DFT results

According to r2SCAN+rVV10, the reaction Si-C + CH3OH → Si-OCH3 + H-C of one molecule with one Si-C bond in carbon-bridged OSG (SiCOH) with bridging CH2:O = 1:3 (model Si32C16O48H32) (for one 1.86 Å Si–C bond selected for low transition-state energy, attacked Si coordinated by 3 O and 1 C, leaving C by 2 H and 2 Si, at 110°, 110° and 112° to the breaking bond) (remark: barely checked against measurements; the glass is a bond-switching model; probably about 0.2 eV too low, to judge by coupled cluster on molecules) has a barrier height ΔE‡ relative to the infinitely separated molecule and glass of 1.23 eV and an activation energy relative to the molecule's lowest-energy state next to the bond of 1.75 eV.
According to r2SCAN on r2SCAN+rVV10 geometries, the reaction Si-O + HBr → Si-Br + H-O of one molecule with one Si-O bond in a-HfSiO4 (for one 1.61 Å Si–O bond chosen for a low-energy transition state, attacked Si bonded to 4 O, leaving O bonded to 1 Si and 1 Hf with a bond angle of 109°) (remark: barely checked against measurements; a learned potential made the glass; other bonds change too; probably about 0.2 eV too low, to judge by coupled cluster on molecules; the search is unsure in glasses with a metal; the attacked bond doesn't fully break; a higher saddle may lie on the way) has a barrier height ΔE‡ relative to the infinitely separated molecule and glass of 0.67 eV.